Calculated properties

Crystal & Symmetry & Method & Remark & Energy of mixing from In2Sc3N5 and In2Sc3P5 in the C2/m structure [meV/atom] \\
\hline
In2Sc3P3N2 & C2/m & r2SCAN+D3(BJ) & doubtful: the cell and its end members may not have kept one structure & 190.5 \\